When ordered Cs0.5Rb0.5Sr0.5Ca0.5As in Pmm2, orthorhombic is calculated with HISS (remark: doubtful: it includes the strain energy of another functional's geometry), the mixing energy relative to Rb2SrCaAs2 and Cs2SrCaAs2 in the P-4m2 structure is 2.738 meV/atom.